Mn3HgSe3Te [P3m1, trigonal] / DFT (LDA) (remark: not the ground state) / largest spin moment on one atom: 4.366 μB
WDyO4 [Cmmm, orthorhombic] / hybrid DFT (HSE06) / largest spin moment on one atom: 4.921 μB